Relaxed structures from a DFT study of the aqueous equilibrium [Sn(H2PO4)(OH)3(H2O)2] ⇌ [Sn(HPO4)(OH)3(H2O)2]⁻ + H⁺; ligand, in any protonation state: phosphate

They can include metastable forms and fragments. Learned potentials proposed many of the starting structures.

A dissolved species (8 H, 9 O, 1 P and 1 Sn atoms, charge -1, singlet), relaxed in B3LYP-D4 in a continuum of water:
19
pbc="F F F"
Sn 0.238 0.419 -0.627
O 1.213 -1.291 0.173
P 0.762 -2.034 1.453
O 1.6 -3.18 1.879
O 0.69 -0.939 2.608
O -0.735 -2.51 1.193
O -0.958 2.24 -1.349
O 1.944 1.482 -0.895
O 0.28 -0.219 -2.551
O -1.569 -0.544 -0.289
O 0.059 1.224 1.27
H -0.468 -0.812 -2.723
H -1.561 2.615 -0.683
H 2.275 1.371 -1.8
H 0.709 1.93 1.408
H -2.184 0.028 0.196
H 0.435 -0.029 2.235
H -1.508 2.059 -2.132
H -1.221 -1.812 0.635

A dissolved species (8 H, 9 O, 1 P and 1 Sn atoms, charge -1, singlet), relaxed in B3LYP-D4 in a continuum of water:
19
pbc="F F F"
Sn -0.156 1.111 0.503
O -1.103 -0.399 -0.572
P -0.552 -1.835 -0.893
O -1.738 -2.569 -1.695
O 0.673 -1.713 -1.777
O -0.372 -2.616 0.389
O -0.533 2.54 -0.879
O 1.621 0.479 -0.743
O 1.157 2.093 1.684
O 0.405 -0.595 1.863
O -1.782 1.457 1.647
H -1.875 -2.224 -2.594
H 1.41 -0.389 -1.228
H 0.159 -1.48 1.434
H 0.116 2.503 -1.599
H 2.433 0.33 -0.23
H 1.336 2.971 1.312
H 1.351 -0.639 2.081
H -2.549 0.975 1.3

A dissolved species (6 H, 8 O, 1 P and 1 Sn atoms, charge -1, singlet), relaxed in B3LYP-D4 in a continuum of water:
16
pbc="F F F"
Sn -0.398 -0.138 1.087
O 1.189 -0.828 -0.183
P 1.415 -0.408 -1.652
O 0.074 -0.764 -2.438
O 1.53 1.183 -1.656
O 2.582 -1.004 -2.346
O -1.862 0.448 2.357
O 0.359 1.692 0.657
O -1.584 -0.866 -0.387
O 0.37 -1.291 2.516
H -0.712 -0.793 -1.815
H 1.085 1.581 -0.849
H -2.466 1.075 1.927
H -0.25 2.409 0.896
H -2.499 -0.553 -0.31
H 1.168 -1.742 2.196

A dissolved species (6 H, 8 O, 1 P and 1 Sn atoms, charge -1, singlet), relaxed in B3LYP-D4 in a continuum of water:
16
pbc="F F F"
Sn -0.487 -0.488 0.548
O 1.511 -0.967 -0.071
P 2.148 0.421 0.287
O 0.911 1.11 0.956
O 2.436 1.186 -1.1
O 3.421 0.407 1.051
O -0.452 0.69 -1.523
O -2.138 0.572 1.007
O -0.234 -1.353 2.352
O -1.188 -2.003 -0.586
H -0.865 0.182 -2.242
H -2.53 0.978 0.218
H -2.157 -2.029 -0.542
H -1.087 -1.475 2.799
H 1.63 1.225 -1.651
H -0.917 1.545 -1.503

A dissolved species with 12 outer waters (32 H, 21 O, 1 P and 1 Sn atoms, charge -1, singlet), relaxed in B3LYP-D4 in a continuum of water:
55
pbc="F F F"
Sn -0.508 0.195 -0.498
O 0.505 -1.52 0.24
P 0.129 -2.283 1.521
O 1.028 -3.419 1.87
O 0.128 -1.216 2.706
O -1.367 -2.774 1.353
O -1.648 1.914 -1.225
O 1.256 1.225 -0.635
O -0.346 -0.464 -2.433
O -2.238 -0.898 -0.196
O -0.688 0.885 1.469
H -0.983 -1.188 -2.603
H -1.553 2.757 -0.674
H 1.441 1.559 -1.539
H -0.056 1.614 1.628
H -3.026 -0.359 0.059
H -0.226 -0.318 2.358
H -1.381 2.116 -2.166
H -1.879 -2.098 0.783
O 1.062 3.177 1.155
H 1.895 3.525 1.505
H 1.296 2.523 0.438
O 3.467 -0.444 -0.713
H 3.473 -1.105 0.015
H 2.683 0.131 -0.545
O -4.466 0.574 0.547
H -4.011 1.255 1.1
H -4.818 1.062 -0.213
O 2.767 -0.359 3.363
H 1.837 -0.643 3.239
H 2.976 -0.585 4.282
O -2.899 2.275 2.012
H -2.094 1.694 1.895
H -3.043 2.346 2.967
O -1.447 4.006 0.355
H -0.529 3.875 0.69
H -2.017 3.612 1.051
O -0.761 1.884 -3.757
H 0.172 2.183 -3.728
H -0.672 0.933 -3.496
O 2.001 1.98 -3.286
H 2.226 1.023 -3.405
H 2.822 2.471 -3.435
O -2.452 -2.456 -2.394
H -3.199 -2.184 -2.948
H -2.535 -1.918 -1.565
O 2.245 -0.758 -3.235
H 2.737 -0.809 -2.385
H 1.293 -0.753 -2.958
O 3.618 -2.237 1.464
H 3.462 -1.569 2.169
H 2.816 -2.796 1.519
O 0.139 -6.018 2.009
H 0.903 -6.534 2.307
H 0.469 -5.09 1.96

A dissolved species with 12 outer waters (32 H, 21 O, 1 P and 1 Sn atoms, charge -1, singlet), relaxed in B3LYP-D4 in a continuum of water:
55
pbc="F F F"
Sn 0.006 1.021 0.463
O -0.553 -0.352 -0.973
P -0.075 -1.826 -1.189
O -0.944 -2.36 -2.397
O 1.39 -1.839 -1.611
O -0.331 -2.633 0.076
O 0.139 2.547 -0.884
O 2.044 0.376 -0.127
O 0.911 2.017 2.004
O -0.069 -0.687 1.804
O -1.943 1.364 0.921
H -1.93 -2.075 -2.348
H 2.065 -0.484 -0.617
H -0.161 -1.547 1.287
H 0.915 2.455 -1.49
H 2.713 0.393 0.61
H 0.934 2.973 1.787
H 0.601 -0.819 2.544
H -2.078 2.274 1.229
O -3.403 -1.603 -2.263
H -3.439 -0.682 -1.893
H -3.852 -2.174 -1.591
O 0.802 4.605 0.766
H 0.506 3.971 0.062
H 0.009 5.112 0.997
O -4.513 -3.234 -0.354
H -3.713 -3.748 -0.069
H -5.122 -3.893 -0.72
O 3.16 -3.212 -0.029
H 2.694 -3.364 0.806
H 2.5 -2.743 -0.595
O -2.217 -4.51 0.345
H -1.51 -3.816 0.249
H -2.186 -4.776 1.276
O 2.176 2.376 -2.738
H 3.04 2.477 -2.312
H 2.162 1.44 -3.065
O 0.778 1.479 4.631
H 1.446 2.033 5.062
H 0.789 1.755 3.674
O 2.008 -0.187 -3.669
H 2.823 -0.521 -4.074
H 1.804 -0.821 -2.934
O 3.437 0.95 2.066
H 2.604 1.468 2.197
H 4.121 1.611 1.876
O -1.798 2.52 -2.777
H -2.082 3.435 -2.915
H -1.098 2.569 -2.071
O 1.544 -1.006 3.861
H 1.164 -1.684 4.44
H 1.329 -0.139 4.295
O -3.542 0.954 -1.278
H -3.025 1.047 -0.439
H -3.026 1.514 -1.904
